Computed values

HISS gives Ba1 Ca1 O6 Ti2 (space group Pmm2) a calculated E_gap of 4.45 eV.
GW (G₀W₀@PBE) predicts that CaGeO₃ wollastonite has a calculated largest E_g near the Fermi energy of 5.858 eV and a calculated highest occupied to lowest unoccupied eigenvalue gap of 5.858 eV.
r2SCAN+rVV10 gives Y substituting for Ba in BaH5O3Cl (space group P4/nmm) (1 in 4) a ΔE_sub of 2.75 eV.
r2SCAN predicts that a (010) film of B3 W4 (with a thickness of about 8 Å) has a density of electronic states g(E) within roughly 0.2 eV on either side of the Fermi level of 0.533 states/eV per atom.
PBEsol gives a neutral N interstitial in CaMg4Ag2 (space group P42/mnm) (28-atom cell, from the pure elements) an energy of formation of -0.48 eV.
LDA gives the (110) face of Heusler MnRh₂Al (film 4.2 angstroms in thickness) a work function of 4.81 eV.
r2SCAN+rVV10 gives the (101̄0) face of Ga3 In2 Ni1 Y3 (space group P6̄2m) (film 12.3 angstroms in thickness) a surface energy per unit area of 1.15 J/m2.
PBEsol predicts that Zr-site Zn in K2NiF4-type Ba₂ZrO₄ (1 in every 5 substituted) has a net spin magnetisation per cell of 2 μB and a maximum atom-resolved spin moment of 0.319 μB.
vdW-DF-cx gives the (110) face of Fe1 Ta5 (space group P4/mmm) (film 9.0 angstroms in thickness) a density of electronic states g(E) within roughly 0.2 eV on either side of the Fermi level of 1.079 states/eV per atom, a spin polarization near E_F of 2.80 % and a maximum atom-resolved spin moment of 0.850 μB.
r2SCAN gives the (11-20) surface of BaAu3Si (space group R3m) (10.1 Å film) (remark: doubtful: the cells may differ in a second way, such as a distortion that only some of them made, so their differences needn't come from the stated change) a film thickness t from the outermost nuclear positions of 9.978 Å and a minimum atomic pair distance r_min of 2.372 Å.
rev-vdW-DF2 predicts that P1 S12 Sb7 (space group Pm) (remark: doubtful: the cell and its end members may not have kept one structure) has an E_mix (ref. Sb₂S₃ and P₂S₃, both Pnma) of 14.73 meV/atom.
HSE06 gives a neutral missing Se atom (site 2 of 4) in Ge7 S2 Se4 Te1 (space group Cm) (42 atoms per supercell) a calculated highest occupied to lowest unoccupied eigenvalue gap of 0.000 eV.
PET-MAD-S 1.6 (machine-learned potential) gives Y7Sc7Te2Se12 (space group P1) (close pair) (remark: doubtful: the cell, or its vacuum, may be too small for this result) a pair interaction energy E_int (negative values indicate attraction) of -0.032 eV.
r2SCAN gives Au3 Rh4 Y6 Zn3 (space group Amm2) a density of electronic states g(E) within roughly 0.4 eV on either side of the Fermi level of 0.613 states/eV per atom and an E_mix (ref. Y₃Rh₂Au₃ and Y₃Rh₂Zn₃, both P6̄2m) of -12.79 meV/atom.
PBEsol gives a neutral Rh-on-W antisite (site 3 of 3) in Rh5 W3 (space group Amm2) (in the rhodium-rich limit, using a cell of 32 atoms) an energy of formation of -0.51 eV.
r2SCAN gives the (101) face of Au4 Pt1 Y5 (space group P4/mmm) (film 13.9 angstroms in thickness) a work function of 3.42 eV.
PBEsol predicts that Ag2 Co3 Cu1 Ni6 Sn4 (space group Cm) has a ΔH_f of 0.00 eV per atom.
r2SCAN gives Sn-site Pt in Co2 Mn1 Sn1 (space group Fm3̄m) (1 in every 8 substituted) a density of electronic states g(E) within roughly 0.4 eV on either side of the Fermi level of 0.488 states/eV per atom, a spin polarization near E_F of -3.90 %, a net spin magnetisation per cell of 46.17 μB and a maximum atom-resolved spin moment of 3.517 μB.
r2SCAN+rVV10 gives Fe1 Ni4 Pt1 (space group P2/m) a magnetization M of 1.10 Bohr magnetons per atom.
MS-B86bl gives the (001) face of Ge1 Se3 Sr1 (space group C2/m) (film 18.8 angstroms in thickness) a calculated smallest valence-to-conduction band gap at the same k-point of 1.878 eV.
LDA gives the (100) surface of LaNi2BiAs (space group P4/nmm) (8.8 Å film) (remark: doubtful: the cells may differ in a second way, such as a distortion that only some of them made, so their differences needn't come from the stated change) a work function of 4.14 eV.
PBEsol predicts that the (110) surface of SrSiAs2 (space group I-42d) (7.5 Å film) has a surface energy per unit area of 0.59 J/m2.
LDA predicts that K1 O4 S1 (space group P1̄) has a calculated largest E_g near the Fermi energy of 3.784 eV and a calculated highest occupied to lowest unoccupied eigenvalue gap of 3.784 eV.
SevenNet-l3i5 (machine-learned potential) predicts that NaSrRhF6 (space group P312) has a Voigt–Reuss–Hill shear modulus of 21.47 GPa, a Hill-averaged Young's modulus of 56.85 GPa, a stiffness matrix element C11 of 82.84 GPa, a stiffness matrix element C12 of 43.90 GPa, a stiffness matrix element C13 of 43.00 GPa and a stiffness matrix element C33 of 63.70 GPa.